Simulation summary

Formula	Space group	System	Method	Remark	ω_max(Γ) [cm⁻¹]
PbTaO3 (lead tantalum oxide)	Pm-3m, no. 221	-	r2SCAN meta-GGA	without LO-TO splitting	549
Ta-Ir-Zn compound TaIrZn	Imm2, no. 44	-	r2SCAN meta-GGA	without LO-TO splitting	228
CeCoGe3 (cerium cobalt germanide)	I4mm, no. 107	+1% axial strain along [100] at fixed cross-section	PET-OMat-S (machine-learned potential)	without LO-TO splitting	291
FeSbS	P21/c	-	r2SCAN meta-GGA	without LO-TO splitting	413